First-principles data

## baddeleyite-type hafnium oxide, substitutional N impurity at the O site, O site type: 3 × Hf at mean 2.08 Å, spin polarization 1 μB at q = 0 and 0 μB at q = -1, metastable minimum used for q = -1
DD-r2SCAN results
remark: one charge is never the lowest (negative U); such values missed their lab check
relaxation energy (charge 0, from the geometry of charge -1): 1.22 eV
Huang Rhys factor (charge 0, from the geometry of charge -1): 34
effective phonon energy (charge 0, along the 0/-1 configuration coordinate): 31 meV
relaxation energy (charge -1, from the geometry of charge 0): 1.22 eV
Huang Rhys factor (charge -1, from the geometry of charge 0): 33
effective phonon energy (charge -1, along the 0/-1 configuration coordinate): 32 meV